First-principles data

## AuZnCuSiTeSe2S (100) surface in P2_1, monoclinic
DFT (r2SCAN) results
remark: on (100), next to Au
r2SCAN E_act for surface dissociation of H2 (gas-phase initial state): 0.757 eV
E_FS(H2 dissociation, adjacent fragments, r²SCAN): 0.47 eV
transition-state energy E_TS for dissociative adsorption of H2 (r²SCAN): 0.76 eV

## Sc6GeS4 in Cmcm
DFT (r2SCAN) results
net spin moment: 0.00 μ_B/atom

## Ni5O8 (11-23) surface in R-3m, rhombohedral
r²SCAN+U results
surface energy γ: 1.50 J m⁻²

## CoFeSi2 (111) surface in P2_1, monoclinic, slab: large
RPBE results
RPBE ΔE_ads(*O): -0.555 eV

## FeDy2SbO7 in Imma, orthorhombic
r²SCAN+U results
formation energy per atom: -2.82 eV per atom

## Rb2TeCl4 in I4/mmm, tetragonal
r²SCAN+rVV10 results
K_0: 14 GPa

## RhMg2Gd (010) surface in Cmcm, orthorhombic
DFT (r2SCAN) results
surface energy γ: 0.87 J m⁻²

## CdGaON in Pca21
DFT (r2SCAN) results
net spin moment: 0.00 μ_B/atom

## AlFe7 (112) surface in I4/mmm, tetragonal
DFT (r2SCAN) results
surface energy γ: 2.44 J m⁻²

## VTa4Ge3 (112) surface in I4/mcm, tetragonal
DFT (r2SCAN) results
work function φ: 4.10 eV

## Zn2CdSe3 in Cc, monoclinic, Bi substitutional on Se (Bi_{Se})
the study of a defect (r²SCAN+rVV10, against HSE06's band edges) results
defect formation energy at mid-gap under the most favorable growth conditions: 1.65 eV
defect formation energy E_f (most stable site, E_F at mid-gap, growth conditions favoring the defect): 1.65 eV

## Ta3O6N in Cm, Hf on Ta's site
the study of a defect in DD-RSH-CAM (with r²SCAN's lattice and size correction) results
DD-RSH-CAM donor ionization energy: 2.62 eV
DD-RSH-CAM acceptor transition level of the defect relative to the valence band maximum: 1.58 eV
DD-RSH-CAM depth of the defect's deepest level from the nearer band edge: 1.58 eV

## V3GaO9 in C2/c, monoclinic
r²SCAN+U results
G: 30 GPa
E: 74 GPa

## CrFeTeO6 in P4_2nm, tetragonal
DFT (r2SCAN) results
formation energy per atom: -1.66 eV per atom

## PdCa7F16 in R-3m, rhombohedral
PBE0 results
volumetric mass density: 3.52 g/cm3
signed distance to the hull of all other phases (positive above): 27 meV/atom

## inverse trirutile Mn2TeO6 (110) surface in P4_2/mnm, tetragonal
r²SCAN+rVV10 results
surface energy γ: 0.78 J m⁻²